Simulation summary

SrO<sub>2</sub> (space group Cmcm, #63) was studied in r2SCAN meta-GGA, where its calculated widest gap near the Fermi level equals 3.000 eV and its calculated gap between filled and empty levels equals 3.000 eV.
Within mBEEF, PbScIO<sub>6</sub> (space group P312, #149) (remark: doubtful: it includes the strain energy of another functional's geometry) is found to have a formation energy of -1.69 eV/atom.
Within r2SCAN meta-GGA, the (110) surface of FeCo2Pt5Ni2 (space group P4/mmm) (5.7 Å film) is found to have a work function of 5.10 eV.
Substitutional H on the Ge site in zinc-blende Si<sub>0.5</sub>Ge<sub>0.5</sub> (space group F-43m, #216) (1/27 substitution) was studied in GFN1-xTB (tight binding) (remark: doubtful: a missing or small moment may come from starting with too little spin, or none), where its calculated gap between filled and empty levels equals 0.000 eV.
The (100) face of Rh<sub>2</sub>EuGe<sub>2</sub> (space group I4/mmm, #139) (8.2 Å thick film) was studied in HSE06 hybrid DFT, where its work function equals 4.03 eV.
The (110) face of ZnRhScMg (space group F-43m, #216) (6.8 Å thick film) was studied in BEEF-vdW, where its density of states within about 0.2 eV of the Fermi level equals 0.772 states/eV per atom.
Within MACE-MPA-0 (machine-learned potential), the (010) face of RhRuTe<sub>4</sub> (space group P2<sub>1</sub>/c, #14) (12.8 Å thick film) is found to have a surface energy of 0.68 J/m2.
Cd substituting for Zn in Sc4CoZnGa2 (space group R-3m) (1 in 4) was studied in r²SCAN+rVV10, where its density of states within about 0.4 eV of the Fermi level equals 0.446 states/eV per atom, its spin polarisation near the Fermi level equals 1.67 %, its net spin moment of the cell equals 2.675 μB and its largest spin moment on one atom equals 1.675 μB.
Within MGGAC, the (010) face of AuAsTe<sub>4</sub> (space group C2/m, #12) (8.4 Å thick film) is found to have a density of states within about 0.2 eV of the Fermi level of 0.431 states/eV per atom.
Within GGA-PBEsol, the (110) face of PtCoZr<sub>4</sub> (space group P4/mcc, #124) (9.1 Å thick film) is found to have a surface energy of 1.84 J/m2.
Within GGA-PBEsol, a neutral Ni vacancy (next to 3 Hf, 4 Si and 1 Ti) in HfTiNi2Si2 (space group R3m) (24-atom cell, from the pure elements) is found to have a formation energy of 1.66 eV.
Within r2SCAN meta-GGA, Sn<sub>2</sub>YLaSb<sub>2</sub>O<sub>12</sub> (space group P31m, #157) is found to have a hole mass (harmonic mean over directions) of 2.913 m_e and an energy of mixing from LaSnSbO6 and YSnSbO6 in the P-31m structure of -0.539 meV/atom.
The (100) face of Ga<sub>2</sub>Rh<sub>2</sub>Y (space group P4/nmm, #129) (8.4 Å thick film) was studied in BLYP (remark: doubtful: it includes the strain energy of another functional's geometry), where its surface energy equals 0.83 J/m2.
Within DFT-LDA, the (100) face of GaCu<sub>2</sub>Y<sub>2</sub> (space group Immm, #71) (8.2 Å thick film) is found to have a density of states within about 0.2 eV of the Fermi level of 0.918 states/eV per atom.
InGa6P5As2 (space group R3m) was studied in r²SCANh, where its calculated widest gap near the Fermi level equals 1.372 eV and its calculated gap between filled and empty levels equals 1.372 eV.
The (010) face of VCuO<sub>3</sub> (space group Cm, #8) (11.0 Å thick film) was studied in HSE06 hybrid DFT, where its calculated smallest direct gap equals 0.530 eV.